Computed values

Task: estimate the SCAN result for a Te-on-As substitution (TeAs) (site 3 of 4) in Ga6PAs4Sb [Pmm2, #25] (on 1 of 8 sublattice sites) (remark: doubtful: it includes the strain energy of another functional's geometry).
Answer: ΔE_sub 1.09 eV

Task: estimate the vdW-DF2 result for Mg substituting for In in Ca2Zn4InGa3 [P-4m2] (1 in 4) (remark: doubtful: it includes the strain energy of another functional's geometry).
Answer: ΔE_sub -0.58 eV

Task: estimate the MACE-MPA-0 (machine-learned potential) result for a Pd-on-Rh substitution (PdRh) in half-Heusler ScRhTe (on 1 of 8 sublattice sites).
Answer: ΔE_sub 0.38 eV

Task: estimate the PET-OMat-S (machine-learned potential) result for a Hg-on-In substitution (HgIn) in Mg5PdIn [P4/mmm, #123] (on 1 of 4 sublattice sites).
Answer: ΔE_sub -0.24 eV

Q: What does r²SCAN give for an Au-on-Ru substitution (AuRu) in Ru2FeAl [R-3m, #166] (on 1 of 16 sublattice sites) (remark: doubtful: it includes the strain energy of another functional's geometry)?
A: The ΔE_sub is 0.52 eV.

Task: estimate the r²SCAN result for a Gd-on-vanadium substitution (Gd_{V}) in AlB2-type vanadium diboride [P6/mmm, #191] (on 1 of 8 sublattice sites) (remark: doubtful).
Answer: ΔE_sub 2.78 eV

Q: What does r2SCAN+rVV10 give for an As-on-P substitution (AsP) (4-fold site) in Sr2Zn2P3 [P-1, #2] (on 1 of 12 sublattice sites) (remark: doubtful: it includes the strain energy of another functional's geometry)?
A: The ΔE_sub is 0.08 eV.

Task: estimate the MS-B86bl result for a Ta-on-Ca substitution (TaCa) in Ba2CaRuO6 [Fm-3m, #225] (on 1 of 4 sublattice sites) (remark: not the ground state; doubtful: it includes the strain energy of another functional's geometry).
Answer: ΔE_sub -3.05 eV